{"compound": "bare Mo(110)", "system": "surface Mo atom (bonded to 10 Mo, and to O of the adsorbate; 0.1 Å above the adsorbate-free surface's top heavy atom; one of 2 alike) beside intact adsorbed CO2, coverage 0.89 per nm²", "method": "r2SCAN on r2SCAN+rVV10 geometries", "remark": "at best metastable, as a reacted form is lower", "initial-state Bader charge of Mo (no core hole) [e]": 0.30, "Q_Bader of Mo (final state, incl. core-hole charge) [e]": -0.13}